First-principles data

Ti2TaGeSi5 (C2); DFT (PBEsol); ΘD (elastic): 627.2 K
K2ZrRuO6 (Amm2); DFT (PBEsol); ΘD (elastic): 389.6 K
NbV3C4 (Pmm2); DFT (PBEsol); ΘD (elastic): 513.3 K
TaZnGaAl (I-4m2); DFT (PBEsol); ΘD (elastic): 411.9 K
ZrMoSi2 (Pmc2_1); PET-OMat-S (machine-learned potential); ΘD (elastic): 469.9 K
NaLa2RbTe4 (P2/m); B3LYP; ΘD (elastic): 164.0 K
GaAl5P5As (Cm); PET-OMat-S (machine-learned potential); ΘD (elastic): 481.1 K
BaSrCoPdN (Imma); SevenNet-0 (machine-learned potential); ΘD (elastic): 227.1 K
RuNiMgGa (F-43m); DFT (PBEsol); ΘD (elastic): 442.0 K
Sr2MgLi (P4mm); hybrid DFT (HSE06); ΘD (elastic): 210.8 K
RbCuS (P63/mmc); HSE03; ΘD (elastic): 283.3 K
Ta2V2Si4SbP3 (I4mm); SevenNet-0 (machine-learned potential); ΘD (elastic): 339.6 K
Fr2MgH4 (I4/mmm); DFT (PBEsol); ΘD (elastic): 186.5 K
ordered AlAs0.25Sb0.75 (P3m1); DFT-LDA; ΘD (elastic): 300.7 K
Ni4AuCuSn2 (Amm2); DFT (PBEsol); ΘD (elastic): 268.8 K
ordered In0.5Al0.5S (C2/m); DFT (PBEsol); ΘD (elastic): 257.0 K
Ga4Al2N3P3 (C222); MACE-MPA-0 (machine-learned potential); ΘD (elastic): 422.7 K
Sc2CoNi5B4 (Cmmm); MACE-MPA-0 (machine-learned potential); ΘD (elastic): 653.6 K
BaPdAgGa (R3m); DFT (PBEsol); ΘD (elastic): 191.5 K
HgInAlTe4 (I-4); HISS+SOC; ΘD (elastic): 172.8 K
RbKCdO2 (I4mm); DFT (PBEsol); ΘD (elastic): 212.6 K
MgBeHg2S4 (I-42m); HISS; ΘD (elastic): 268.9 K
RbBrCl2 (R-3m); DFT (r2SCAN); ΘD (elastic): 149.2 K
lanthanum scandate (P-6m2); DFT (PBEsol); ΘD (elastic): 377.2 K
RbBaAs (P63/mmc); DFT (PBEsol); ΘD (elastic): 196.7 K
ZnLa2 (Cmcm); DFT (r2SCAN); ΘD (elastic): 191.6 K
Sr2PdAg (R3m); DFT (PBEsol); ΘD (elastic): 140.5 K
LaTeF (P-6m2); DFT (PBEsol); ΘD (elastic): 284.4 K
Mg4Sc4ZnAg (Cmmm); hybrid DFT (HSE06); ΘD (elastic): 371.0 K
Cd2MgSeTe2 (P3m1); DFT (PBEsol); ΘD (elastic): 173.3 K
Sr2TeH2 (I4/mmm); DFT (PBEsol); ΘD (elastic): 269.2 K
Pb3HfTi2O9 (P4mm); DFT (PBEsol); ΘD (elastic): 278.4 K